With DFT (PBEsol), we obtain for SrZrO₂Se in P4mm, No. 99 an elastic modulus C13 of 70.71 GPa, an elastic modulus C33 of 94.88 GPa, an elastic modulus C44 of 23.58 GPa, a Poisson's ratio (Hill) of 0.323, a longitudinal sound velocity vl (polycrystalline) of 5.303 km s⁻¹ and a polycrystalline transverse sound velocity of 2.714 km s⁻¹.
Calculations on Ca4Ir2PdPtZn2 in Cm with optPBE-vdW yield an average volume per atom of 21.1 Å³ per atom.
With DFT (r2SCAN), we obtain for InAl2P2Sb in P3m1 (+1.2% biaxial strain in the (0001) plane) a unit-cell edge length a of 4.147 Å, a cell length c of 10.18 Å, a ρ_calc of 3.859 g/cm3, an average nearest-neighbor distance ⟨dNN⟩ of 2.488 Å, a shortest In–neighbor distance in the first coordination shell of 2.549 Å and a longest In–X distance (X = first-shell neighbor) of 2.706 Å.
Calculations on CaO₂ in Pna2₁, No. 33 ((001)-plane biaxial strain: -1%) with r²SCAN+D3(BJ)-ATM yield an average volume per atom of 12.2 Å³ per atom.
With DFT-LDA, we obtain for Y₂BiSbSe₆ in Pm, No. 6 (remark: doubtful) a harmonic mean of the directional hole effective masses of 0.918 mₑ.
With hybrid DFT (HSE06), we obtain for K₄ZnSb₂ in R-3m, No. 166 (remark: without LO-TO splitting) an ω_max(Γ) of 278 cm^-1.
Calculations on CaCd₂ZnSe₄ in R3m, No. 160 (1 GPa) with DSH+SOC yield a computed min. direct gap of 2.243 eV.
Calculations on Ca₂MoCuN₂ in Pmmm, No. 47 with PET-OMat-S (machine-learned potential) (remark: without LO-TO splitting) yield an ω_max(Γ) of 762 cm^-1.
With DFT (r2SCAN), we obtain for Ga₆P₂AsSb₃ in P3m1, No. 156 (uniaxial [0001] strain of +3.6%, laterally clamped) an average nearest-neighbor distance ⟨dNN⟩ of 2.514 Å, a shortest Ga–neighbor distance in the first coordination shell of 2.412 Å and a longest Ga–X distance (X = first-shell neighbor) of 2.736 Å.
Calculations on tetragonal perovskite SrRuO₃ in I4/mcm, No. 140 with DFT (PBEsol) (remark: without LO-TO splitting) yield an ω_max(Γ) of 670 cm^-1.
With DFT (PBEsol), we obtain for NiInBi in P63mc a bulk modulus K of 72 GPa.
Calculations on LiMgLaPd₂ in I-4m2, No. 119 with PET-OMAD-S (machine-learned potential) yield a lowest optical-branch frequency at the BZ center (negative for an imaginary mode) of 77.11 cm^-1.
With MS2, we obtain for Cu₃Au₃Ga₂ in Fmmm, No. 69 (remark: doubtful: it includes the strain energy of another functional's geometry) an E_mix (ref. Cu₃Ga and Au₃Ga, both Pm-3m) of -3.977 meV/atom.
Calculations on HfV2S4Se2 in P-3m1 (on the lattice of TiV2S4Se2) with hybrid DFT (HSE06) yield a magnetization M of 0.22 μB/atom.
Calculations on Sc₂H₂FBr₃ in P3m1, No. 156 with PET-MAD-S 1.6+D3(BJ) (machine-learned potential) yield a lowest optical-branch frequency at the BZ center (negative for an imaginary mode) of 27.27 cm^-1.
With hybrid DFT (HSE06), we obtain for Sr₂AgHg in Amm2, No. 38 an average volume per atom of 33.7 Å³ per atom.
With r²SCAN+D3(BJ)+SOC, we obtain for In₂Ga₂PSb₃ in Cm, No. 8 (3 GPa) an average volume per atom of 27.6 Å³ per atom.
Calculations on Y₂SiMoO₈ in I-4, No. 82 ((001)-plane biaxial strain: +2.4%) with DFT (PBEsol) yield an average volume per atom of 11.8 Å³ per atom.
Calculations on BaZn₂SnGe in Imm2, No. 44 with vdW-DF-C09 yield a computed energy band gap of 0.00 eV.
Calculations on TiZn₂Ge in P4/mmm, No. 123 with hybrid DFT (HSE06) yield a computed energy band gap of 0.00 eV.
Calculations on Nb3Se2Te4 in P3m1 (at 1 GPa) with hybrid DFT (HSE06) yield an average DOS within approximately ±0.2 eV of the Fermi level of 0.813 states/eV per atom.
With GFN1-xTB (tight binding), we obtain for B3N2P in Imm2 (+1.2% biaxial strain in the (100) plane) (remark: without LO-TO splitting) an ω_max(Γ) of 951 cm^-1.
With HSEsol, we obtain for SnGe in P6₃mc, No. 186 ([0001] axis strained uniaxially by +1%) a computed energy band gap of 0.00 eV.
With optB86b-vdW, we obtain for ScTiO in P4/nmm a formation enthalpy of -2.13 eV per atom.